First-principles data

Calculations on the (120) surface of Ba5PdHf4O14 (P4/m) with r2SCAN+rVV10 yield an E_surf of 1.42 J m⁻².

With r2SCAN+rVV10, we obtain for DyTa3Se6 (dysprosium tantalum selenide) (P6322, No. 182) a mean atomic volume of 22.3 Å^3/atom.

With r²SCAN, we obtain for SnGe2O6 (P-31m, No. 162) a mean atomic volume of 10.1 Å^3/atom.

With PBEsol, on the structure from r2SCAN+rVV10, we obtain for antimony trisulfide (Sb2S3) (R-3m, No. 166) a PBEsol high-frequency dielectric constant of 18.02. Experiment gives Sb2S3 (phase not stated) an electronic permittivity of 7.2 (single crystal, in the basal plane, 90 K, far-infrared reflectivity).

Calculations on the (10-1) surface of SrCa6Pd3O12 (C2) with r²SCAN yield an E_surf of 1.28 J m⁻².

With r2SCAN's bands fitted to HSE06's (with spin-orbit coupling), we obtain for GaP (Pnnm) (temperature: 300, bands: hse06, carriers: holes, doping: 19) a HSE06+SOC band gap of the bands used of 2.13 eV.

Calculations on yttrium dititanate (Y2Ti2O7) (P21, No. 4) with r²SCAN yield a static relative permittivity of 28.9.

With r2SCANh, we obtain for ZnWO3F2 (Pmma, No. 51) (spin-unpolarized) a mean atomic volume of 14.3 Å^3/atom.

Calculations on AgSe (Pa-3) (temperature: 300, bands: hse06, carriers: holes, doping: 19) with r2SCAN's bands fitted to HSE06's (with spin-orbit coupling) yield a HSE06+SOC band gap of the bands used of 1.86 eV.

Calculations on the Hf-Au compound Hf2Au3 (I4/mmm, No. 139) with r2SCAN+rVV10, from the Fermi surface yield an average plasma frequency of 3.38 eV.

With r2SCAN+rVV10, we obtain for cesium magnesium iodide (CsMgI3) (P63/mmc, No. 194) a crystallographic density D_x of 4.46 g cm⁻³, a formation energy ΔE_cp relative to the most competing phases of -17 meV/atom and an atomisation energy per atom of 2.87 eV/atom.

With r2SCAN+rVV10, we obtain for MgMo3Te4I4 (R3m) a compression modulus of 36 GPa.

With GGA-PBEsol, we obtain for the (10-11) surface plane of Fe3CoSi4 (iron cobalt silicide) (P3, No. 143) an E_surf of 2.46 J m⁻².

Calculations on Ag3Ge2Si3P6 (I-43m, No. 217) with HSE yield a computed energy gap of 0.86 eV.

Calculations on BePdSe2 (beryllium palladium selenide) (P-4m2, No. 115) with HSE yield a computed energy gap of 1.05 eV.

Calculations on SrSc2Se4 (strontium scandium selenide) (Pnma, No. 62) with HSE yield a computed energy gap of 1.80 eV.